Calculated properties

## a free-standing (111) film of 5 cation layers cut from non-polar orthorhombic (Pbcn) Hf0.5Zr0.5O2, indexed on a 4.9 × 5.7 × 5.2 Å cell, Hf and Zr in alternate planes, with 2 H2O taken up on each face per 48 Å² cell
r²SCAN+rVV10 results
remark: not checked against measurements
surface stress component parallel to the 7.18 Å lattice vector (positive = tensile): 1.40 N/m
transverse surface stress (90° to the 7.18 Å cell axis, tensile > 0): 0.64 N/m
magnitude of the surface shear stress along the 7.18 Å cell edge: 0.70 N/m

## a free-standing (111) film of 4 cation layers cut from cubic (Fm-3m) ZrO2, bare, held to its symmetry
r²SCAN+rVV10 results
remark: not checked against measurements; keeps its phase only while its symmetry is held
surface stress component parallel to the 7.18 Å lattice vector (positive = tensile): 5.56 N/m
transverse surface stress (90° to the 7.18 Å cell axis, tensile > 0): 5.55 N/m
magnitude of the surface shear stress along the 7.18 Å cell edge: 0.00 N/m